DFT results

Task: estimate the r2SCAN+D4+SOC result for the (100) orthorhombic La₇Bi₃N₂ surface (space group Cmmm) (7.7 Å film).
Answer: theoretical electronic band gap 0.00 eV

Q: What does DFT-HSE06 give for the (112̄0) trigonal LaPbSbO₆ surface (space group P312) (10.9 Å film)?
A: The theoretical electronic band gap is 3.25 eV.

Task: estimate the N12 result for monoclinic RbCuO₂ (space group C2/c).
Answer: theoretical electronic band gap 1.16 eV

Task: estimate the DFT-HSE06 result for a sheet of BiSb2GaTe6 (space group P1) (2 layers).
Answer: theoretical electronic band gap 0.90 eV

Task: estimate the DFT-HSE06 result for monoclinic ZnS (space group Cm).
Answer: theoretical electronic band gap 3.35 eV
As measured, ZnS (phase not stated) has a band gap of 3.6 eV (300 K).

Q: What does DFT-r2SCAN give for the (112̄0) trigonal SrLaIr₂Ga₂ surface (space group P3̄m1) (8.6 Å film)?
A: The theoretical electronic band gap is 0.00 eV.

Q: What does r2SCAN+SOC give for the (001) surface of ZrAg4 (space group Immm) (14.5 Å film)?
A: The theoretical electronic band gap is 0.00 eV.

Task: estimate the HISS result for the (110) tetragonal Mg₃Pd₂In surface (space group P4/mmm) (6.6 Å film).
Answer: theoretical electronic band gap 0.00 eV

Q: What does HSEsol give for the (110) cubic LaYAgZn surface (space group F4̄3m) (10.3 Å film)?
A: The theoretical electronic band gap is 0.00 eV.

Task: estimate the DFT-HSE06 result for CaRuP (space group P4/nmm).
Answer: theoretical electronic band gap 0.00 eV

Task: estimate the DFT-HSE06 result for the (112̄0) trigonal RbLiTeCl₆ surface (space group P312) (9.9 Å film).
Answer: theoretical electronic band gap 3.12 eV

Q: What does DFT-r2SCAN give for orthorhombic Ag₂HgGeS₂Se₂ (space group Fmm2)?
A: The theoretical electronic band gap is 0.22 eV.

Task: estimate the DFT-HSE06 result for orthorhombic TiRu₄Si₂Ge (space group Pmmm).
Answer: theoretical electronic band gap 0.00 eV

Task: estimate the DFT-r2SCAN result for the (101̄1) rhombohedral Ta₅Ni₈ surface (space group R3̄m) (8.1 Å film).
Answer: theoretical electronic band gap 0.00 eV

Task: estimate the DFT-r2SCAN result for orthorhombic FeSeO₄ (space group Pmn2₁) (remark: not the ground state).
Answer: theoretical electronic band gap 0.60 eV

Q: What does DFT-HSE06 give for monoclinic Ru₂CuCo₂ (space group Cm)?
A: The theoretical electronic band gap is 0.00 eV.

Q: What does DFT-PBEsol give for the (100) tetragonal Rh₂PtIn surface (space group I4/mmm) (4.0 Å film)?
A: The theoretical electronic band gap is 0.00 eV.

Task: estimate the DFT-HSE06 result for trigonal Hf₆CO₂ (space group P3̄1m).
Answer: theoretical electronic band gap 0.00 eV

Task: estimate the r2SCAN+SOC result for the (001) orthorhombic Np surface (space group Pnma) (5.9 Å film).
Answer: theoretical electronic band gap 0.00 eV
In experiments on bulk Np (Pnma), the band gap is 0 eV (a metal, no gap).

Q: What does DFT-HSE06 give for the (010) orthorhombic SnGeSi surface (space group Imma) (6.3 Å film, hydrogen-capped)?
A: The theoretical electronic band gap is 0.92 eV.

Q: What does DFT (LDA) give for the (100) tetragonal LaBi₃ surface (space group I4/mmm) (11.8 Å film)?
A: The theoretical electronic band gap is 0.00 eV.

Q: What does HSE06+D3 give for a sheet of Sn3S3Se2Te (space group Cm) (1 layer)?
A: The theoretical electronic band gap is 0.74 eV.

Q: What does TM give for orthorhombic NbMoCo₂Si₂ (space group Pmn2₁)?
A: The theoretical electronic band gap is 0.00 eV.

Q: What does r2SCAN+rVV10 give for the (001) surface of FePt2Ni6 (space group C2/m) (14.4 Å film)?
A: The theoretical electronic band gap is 0.00 eV.